Compound	Symmetry	System	Method	Power reflection coefficient at 589 nm [%]	Refractive index at a wavelength of 589 nm	Extinction coefficient κ (λ = 589 nm)	Refractive index at a wavelength of 193 nm	Extinction coefficient κ (λ = 193 nm)
strontium superoxide (SrO4)	C2/c	+3.6% [100]/[010] shear strain	OFR2	76.15	0.074	0.295	1.681	0.278